DFT results

DFT-r2SCAN predicts that a Ga atom (bonded to 4 O; 3.76 Å from the defect) at interstitial H (charge +1; as a hydroxyl; nearest metals Zn at 2.5 Å, Ga at 2.6 Å, In at 2.6 Å, Ga at 2.8 Å and Ga at 2.8 Å) in amorphous In-Ga-Zn oxide (In:Ga:Zn = 1:4:1) (remark: such values missed their lab check; a learned potential made the glass; includes a lasting rearrangement of the glass) has a ⁷¹Ga quadrupolar coupling constant C_Q of 23.3 MHz and a ηQ of 0.15.
DFT-r2SCAN gives a Ga atom (bonded to 4 O; 3.30 Å from the defect) at interstitial H (charge +1; as a hydroxyl; nearest metals Ga at 2.4 Å, Ga at 2.7 Å, Ga at 3.1 Å, Ga at 3.3 Å and Ga at 3.3 Å) in non-crystalline Ga₂O₃ (remark: such values missed their lab check; a learned potential made the glass) a ⁷¹Ga quadrupolar coupling constant C_Q of 35.5 MHz and a ηQ of 0.71.
HSE06 on r²SCAN geometries predicts that a Ga atom (bonded to 4 O at 1.83 to 1.88 Å) (the higher in coupling of 2 such) in a-In-Ga-O (cation ratio In:Ga = 1:2) (defect-free, melt-quenched sample 3) (remark: such values missed their lab check; a learned potential made the glass) has a ⁷¹Ga quadrupolar coupling constant C_Q of 6.8 MHz.
LAK on r²SCAN geometries gives a Ga atom (bonded to 5 O; 3.75 Å from the defect) at an O vacancy with one H 2.2 Å away (charge -1; as H on metal; the missing O was bonded to 2 Ga and 1 Zn; the metals nearest to the vacant site are Ga at 1.6 Å, Ga at 1.6 Å, Zn at 2.1 Å, Ga at 3.2 Å and Zn at 3.4 Å) in amorphous InGaZnO₄ generated with a cooling rate of 3 K/ps (remark: such values missed their lab check; a learned potential made the glass; metals trap two of the electrons, and in HSE06 such forms are almost never as stable as charge +1; the sign means little, as η is near 1) a ⁷¹Ga quadrupolar coupling constant C_Q of 10.8 MHz.
LAK on r²SCAN geometries gives a Ga atom (bonded to 4 O; to 5 O without the defect; 3.33 Å from the defect) at interstitial H (charge -1; as a hydroxyl; nearest metals Ga at 2.4 Å, Zn at 2.5 Å, Zn at 3.1 Å, Ga at 3.1 Å and Zn at 3.2 Å) in amorphous Ga-Zn oxide (Ga:Zn = 2:1) (remark: such values missed their lab check; a learned potential made the glass; it may ionize in a larger cell; metals trap two of the electrons; the sign means little, as η is near 1) a ⁷¹Ga quadrupolar coupling constant C_Q of 5.3 MHz.
LAK on r²SCAN geometries predicts that a Ga atom (bonded to 4 O; to 5 O without the defect; 3.09 Å from the defect) at an O vacancy holding one H (charge +1; as H on metal; the missing O was bonded to 1 Ga and 3 Zn; nearest metals Ga at 1.9 Å, Zn at 2.1 Å, Zn at 2.7 Å, Ga at 2.8 Å and Zn at 3.1 Å) in a-Ga-Zn-O (cation ratio Ga:Zn = 1:1) (remark: such values missed their lab check; a learned potential made the glass) has a ⁷¹Ga quadrupolar coupling constant C_Q of 25.0 MHz.
HSE06 on r²SCAN geometries gives a Ga atom (with a share of the trapped electrons; neighbours O at 1.87, 1.90 and 2.02 Å; nearest metal Zn at 2.52 Å; 3.63 Å from the defect) at interstitial H (charge -1; as a hydroxyl; nearest metals Ga at 2.4 Å, In at 2.8 Å, Zn at 2.9 Å, Zn at 3.0 Å and Ga at 3.6 Å) in amorphous In-Ga-Zn-O (In:Ga:Zn = 3:2:1) (remark: such values missed their lab check; a learned potential made the glass; it may ionize in a larger cell; metals trap two of the electrons, and in HSE06 such forms are almost never as stable as charge +1; includes a lasting rearrangement of the glass) a ⁷¹Ga quadrupolar coupling constant C_Q of 25.3 MHz and a ηQ of 0.82.
HSE06 on r²SCAN geometries gives a Ga atom (bonded to 5 O; 3.53 Å from the defect) at an O vacancy holding two H (charge +2; as one H on metal and a hydroxyl; the missing O was bonded to 3 Ga; nearest metals Ga at 1.8 Å, Ga at 2.0 Å, Ga at 2.2 Å, Ga at 3.1 Å and Zn at 3.6 Å) in a-Ga-Zn-O (cation ratio Ga:Zn = 5:1) (remark: such values missed their lab check; a learned potential made the glass) a ⁷¹Ga quadrupolar coupling constant C_Q of 11.9 MHz.
LAK on r²SCAN geometries predicts that a Ga atom (bonded to 4 O; 3.05 Å from the defect) at an O vacancy with one H 4.4 Å away (charge +1; as H on metal; the missing O was bonded to 1 In and 2 Ga; the metals nearest to the vacant site are Ga at 2.1 Å, Ga at 2.5 Å, In at 2.7 Å, In at 3.1 Å and Ga at 3.2 Å) in a-In-Ga-O (cation ratio In:Ga = 2:1) (remark: such values missed their lab check; a learned potential made the glass) has a ⁷¹Ga quadrupolar coupling constant C_Q of -7.6 MHz.
LAK on r²SCAN geometries predicts that a Ga atom (bonded to 5 O; 3.39 Å from the defect) at an O vacancy with one H 3.9 Å away (charge -1; as H on metal; the missing O was bonded to 1 In, 2 Ga and 1 Zn; the metals nearest to the vacant site are Zn at 1.5 Å, Ga at 1.8 Å, Ga at 2.1 Å, Zn at 2.6 Å and In at 3.6 Å) in amorphous In-Ga-Zn-O (In:Ga:Zn = 2:3:1) (remark: such values missed their lab check; a learned potential made the glass; metals trap two of the electrons, and in HSE06 such forms are almost never as stable as charge +1) has a ⁷¹Ga quadrupolar coupling constant C_Q of -28.8 MHz.
DFT-r2SCAN predicts that a Ga atom (bonded to 5 O; 3.99 Å from the defect) at an O vacancy holding two H (charge +2; as one H on metal and a hydroxyl; the missing O was bonded to 3 Ga; nearest metals Ga at 1.8 Å, Ga at 2.1 Å, Ga at 2.1 Å, Ga at 3.1 Å and Ga at 3.6 Å) in amorphous In-Ga oxide (In:Ga = 1:5) (remark: such values missed their lab check; a learned potential made the glass; the sign means little, as η is near 1) has a ⁷¹Ga quadrupolar coupling constant C_Q of -12.5 MHz and a ηQ of 0.94.
DFT-r2SCAN predicts that a Ga atom (bonded to 4 O; 3.75 Å from the defect) at interstitial H (charge -1; as a hydroxyl; nearest metals In at 2.3 Å, In at 2.5 Å, Zn at 2.5 Å, Zn at 2.6 Å and Zn at 2.7 Å) in amorphous In-Ga-Zn oxide (In:Ga:Zn = 2:1:3) (remark: such values missed their lab check; a learned potential made the glass; metals trap two of the electrons, and in HSE06 such forms are almost never as stable as charge +1) has a ⁷¹Ga quadrupolar coupling constant C_Q of 12.8 MHz and a ηQ of 0.26.
LAK on r²SCAN geometries predicts that a Ga atom (bonded to 4 O; 3.98 Å from the defect) at an O vacancy with one H 3.4 Å away (charge -1; as H on metal; the missing O was bonded to 2 In, 1 Ga and 1 Zn; the metals nearest to the vacant site are In at 1.9 Å, In at 1.9 Å, In at 2.5 Å, Zn at 2.5 Å and Ga at 3.3 Å) in amorphous In-Ga-Zn-O (In:Ga:Zn = 3:1:1) (remark: such values missed their lab check; a learned potential made the glass; metals trap two of the electrons, and in HSE06 such forms are almost never as stable as charge +1; the sign means little, as η is near 1) has a ⁷¹Ga quadrupolar coupling constant C_Q of 10.4 MHz.
HSE06 on r²SCAN geometries predicts that a Ga atom (bonded to 4 O; 3.89 Å from the defect) at an O vacancy holding one H (charge +1; as H on metal; the missing O was bonded to 3 In and 1 Ga; nearest metals Ga at 1.9 Å, In at 2.3 Å, In at 2.6 Å, In at 2.7 Å and Ga at 3.6 Å) in a-In-Ga-O (cation ratio In:Ga = 1:1) (remark: such values missed their lab check; a learned potential made the glass) has a ⁷¹Ga quadrupolar coupling constant C_Q of 20.6 MHz.
HSE06 on r²SCAN geometries predicts that a Ga atom (bonded to 4 O; 3.32 Å from the defect) at interstitial H (charge -1; as H on metal; nearest metals Ga at 1.8 Å, In at 1.9 Å, Ga at 3.1 Å, Ga at 3.3 Å and Ga at 3.3 Å) in amorphous In-Ga-Zn-O (In:Ga:Zn = 1:3:2) (remark: such values missed their lab check; a learned potential made the glass; usually not the lowest form at this charge; includes a lasting rearrangement of the glass) has a ⁷¹Ga quadrupolar coupling constant C_Q of -9.6 MHz.
HSE06 on r²SCAN geometries predicts that a Ga atom (bonded to 4 O; 3.89 Å from the defect) at an O vacancy (charge 0; the missing O was bonded to 1 In and 2 Zn; nearest metals Zn at 1.6 Å, Zn at 1.6 Å, In at 2.1 Å, Zn at 2.8 Å and In at 3.0 Å) in amorphous In-Ga-Zn-O (In:Ga:Zn = 1:1:2) (remark: such values missed their lab check; a learned potential made the glass) has a ⁷¹Ga quadrupolar coupling constant C_Q of -8.2 MHz.